With r²SCAN+rVV10, we obtain for iridarsenite (IrAs2) (species: As) an energy of the decomposition reaction yielding solid As of 0.84 eV per As atom and a first-step mass loss due to As release of 43.8 %.